| Compound | System | Theory | Remark | Result |
|---|---|---|---|---|
| indium zinc oxide (amorphous, 1 In per 3 Zn) | Zn atom (bonded to 5 O; 3.44 Å from the defect) at interstitial H (charge +1; as a hydroxyl; nearest metals Zn at 2.5 Å, Zn at 2.5 Å, Zn at 2.6 Å, Zn at 2.6 Å and Zn at 2.6 Å) | HSE06 on r2SCAN geometries | such values missed their lab check; a learned potential made the glass; includes a lasting rearrangement of the glass | ⁶⁷Zn NMR quadrupolar coupling parameter C_Q 18.8 MHz |
| glassy InGaZnO4 | O atom (bonded to 2 In, 1 Ga and 1 Zn; 3.47 Å from the defect) at an O vacancy (charge +2; the missing O was bonded to 1 In and 3 Zn; nearest metals Zn at 2.0 Å, Zn at 2.1 Å, In at 2.3 Å, Zn at 2.6 Å and In at 3.2 Å) | r²SCAN | not checked against measurements; a learned potential made the glass; without the cell's charged background, about 0.2 eV higher per unit of positive charge; with the core hole its sign may differ | initial-state O 1s core-level binding energy shift relative to the O average in the defect-free film -0.03 eV; initial-state oxygen 1s core-electron binding energy minus that of the same atom without the defect 0.07 eV |